First-principles data

Calculations on the lithium–gallium complex (LiMg–GaMg) in MgO (magnesium oxide) (charge -1, spin 1/2, about C2v symmetry, nucleus: Mg with 6 O at 2.02 to 2.11 Å, 4.36 Å from the atom with the most spin, mean of 2 alike) with r2SCAN on HSE06 geometries (remark: this charge is never the stable one) yield an e²qQ/h for ²⁵Mg of -5.08 MHz and a Voronoi atomic spin population ρ of 0.009 electrons.